Simulation summary

## amorphous In-Ga-Zn oxide (In:Ga:Zn = 10:1:1), O atom (bonded to 2 In and 1 Ga; 2.86 Å from the defect) at interstitial H (charge -1; as H on metal; nearest metals In at 1.8 Å, In at 2.1 Å, Ga at 2.9 Å, In at 3.6 Å and In at 3.7 Å)
HSE06 on r2SCAN geometries results
remark: such values missed their lab check; a learned potential made the glass; usually not the lowest form at this charge
¹⁷O quadrupole coupling C_Q (eQV_zz/h): -3.86 MHz

## W(110) (clean surface), HfCl4 adsorbed on a full inhibitor layer of hexafluoroacetylacetone (enol) (bound by Hhfac → C5HO2F6* + ½ H2; 2.0 per nm²), 1.48 nm² cell
transition-state theory on r2SCAN+rVV10 results
remark: not checked against measurements; with estimated vibrations
Arrhenius activation energy for molecular desorption (250 °C): 0.69 eV
log10 of the attempt frequency for molecular desorption in s⁻¹ at 250 °C: 18.3
log10(k_des/s⁻¹) for molecular desorption at 150 °C: 10.1
log10(k_des/s⁻¹) for molecular desorption at 250 °C: 11.7
log10(k_des/s⁻¹) for molecular desorption at 350 °C: 12.7

## product complex of the gas-phase reaction Zr(N(CH3)2)4 + cyclo[NHSiH2NHSiH2] → Zr(cyclo[NSiH2NHSiH2])(N(CH3)2)3 + HN(CH3)2, singlet; second reactant: a molecular model of a silazane ring of two Si; surface modeled: silicon nitride
PBE0-D3(BJ)//ωB97X-D3(BJ) results
remark: not checked against measurements; a structure keeps a stray imaginary mode
H − H(separated reactants) at 298 K: -96.8 kJ mol⁻¹

## low-density amorphous InGaZnO₄ (5.53 g/cm³), O atom (bonded to 3 In and 1 Ga; to 4 In without the defect; 3.84 Å from the defect) at an O vacancy holding one H (charge -1; as H on metal; the missing O was bonded to 4 In; nearest metals In at 1.9 Å, In at 2.0 Å, In at 2.5 Å, In at 2.7 Å and Ga at 3.6 Å)
r2SCAN results
remark: not checked against measurements; a learned potential made the glass; metals trap two of the electrons, and in HSE06 such forms are almost never as stable as charge +1; includes a lasting rearrangement of the glass; without the cell's charged background, about 0.2 eV higher per unit of positive charge; with the core hole its sign may differ
initial-state ΔBE(O 1s) vs. the O mean in the defect-free film: -0.31 eV
O 1s binding energy shift in the initial-state approximation, relative to the same atom without the defect: -0.27 eV

## polar Pca2₁ ZrO₂ with cation-site Gd and anion-site F fractions of 3.12% and 1.56% respectively, stress-free, one quasi-random Zr31GdO63F cell, lowest unconstrained path found for polarization reversal in 32 formula units
HSE06 on r2SCAN+rVV10 geometries results
remark: 4f levels left out
calculated band gap E_g (at the transition state): 5.80 eV

## Ru(0001) (clean surface), reaction Ta(NMe2)5 → Ta(NMe2)4* + NMe2* (Ta(NMe2)5 = pentakis(dimethylamido)tantalum) at a full inhibitor layer of bis(dimethylamino)dimethylsilane (bound by SiMe2(NMe2)2 → SiC6H17N2* + ½ H2; 1.9 per nm²), less one molecule per cell,, 1.57 nm² cell
optB88-vdW//r2SCAN+rVV10 results
remark: not checked against measurements; the inhibitors move aside, over an unknown barrier
energy of the adsorbed products relative to the separated reactants: -1.00 eV

## amorphous In-Ga-Zn oxide (In:Ga:Zn = 1:1:2), Ga atom (bonded to 4 O; 4.00 Å from the defect) at an O vacancy holding two H (charge 0; as two H on metals; the missing O was bonded to 3 In and 1 Zn; nearest metals In at 2.1 Å, Zn at 2.3 Å, In at 2.5 Å, In at 2.6 Å and Zn at 3.4 Å)
LAK on r2SCAN geometries results
remark: such values missed their lab check; a learned potential made the glass; includes a lasting rearrangement of the glass
C_Q(⁷¹Ga): 15.1 MHz

## pseudomorphic Fe on Au(110)
RPBE results
remark: the same calculation in r2SCAN+rVV10 missed its lab check on wetting; includes a change of the substrate itself; a form with a torn or sheared substrate is lower
differential formation energy per atom of monolayer 1, unstrained bulk metal reference (wetting if negative): 0.93 eV
difference in surface energy between the 1 ML-covered and clean substrate, film atoms referenced to the bulk metal: 1.20 J m-2
−E_ads per atom for the first monolayer, relative to free atoms (positive = bound): 3.34 eV
energy per film atom to move the first monolayer from on top of the substrate to just below its top layer: -0.29 eV